Calculated properties

According to r2SCAN+rVV10, a shorted capacitor of wurtzite ZnO (0001) between Ag(111) electrodes (8 cation planes thick, fcc Ag strained to fit the film, abrupt single-domain model) (remark: not checked against measurements) has a minor principal strain imposed on the electrode to fit the film (positive in tension) of -3.2 % and a maximum principal strain of the electrode matched to the film (tensile positive) of -3.2 %.